Calculated properties

According to r2SCAN meta-GGA, tetragonal Y4Ga2O (I4/mmm) has an E_f of -1.3 eV per atom.
According to DFT (PBEsol), rhombohedral Sc3Pd4Ag (R-3m) has a DOS within ~0.4 eV of EF of 0.598 states/eV per atom.
At the HSEsol level, a (100)-oriented tetragonal Sc2HfGe2 surface (P4/mbm) (7.1 Å thick film) shows a calculated band-gap energy of 0.0 eV.
According to DFT-LDA, a (11-20)-oriented trigonal U2PN2 surface (P-3m1) (7.5 Å thick film) has a net magnetic moment μ of 0.4 μ_B/atom.
At the TM level, Mo on the Ta site (12-fold site) in orthorhombic Ta3B4 (Immm) (site fraction 1/15) (remark: doubtful: it includes the strain energy of another functional's geometry) shows a substitution energy E_sub of 1.2 eV.
According to HSE06 hybrid DFT, a (100)-oriented tetragonal Ga4GeSb2Te surface (I-42m) (6.0 Å thick film) has a calculated band-gap energy of 0.7 eV.
According to r2SCAN meta-GGA, a (100) surface slab of dinickel silicide (~8 Å thick, outermost Ni replaced by Pd) has a workfunction of 4.8 eV.
According to HSE12s, the (100) surface of Ti2BN (Cmcm) (6.2 Å film) (remark: doubtful: it includes the strain energy of another functional's geometry) has a γ_surf of 3.2 J m-2.
According to vdW-DF-cx, trigonal YCuS2 (P3m1) has a calculated band-gap energy of 1.3 eV.
At the HSE06 hybrid DFT level, Sr2MoO5 (C2/m) shows a lattice parameter along the a axis of 12.58 Å, a b of 6.348 Å and a cell length c of 7.132 Å.
At the DFT-LDA level, A15 V3Pt shows a DOS within ~0.4 eV of EF of 1.243 states/eV per atom.
According to r2SCAN meta-GGA, a neutral missing O atom (site 2 of 3) in monoclinic Ca2Cr3O8 (C2/m) (26-atom simulation cell) has a spin polarisation of the electronic states near the Fermi level of 100 %, a net spin magnetic moment per cell of 14 μB and a largest on-site spin moment of 2.136 μB.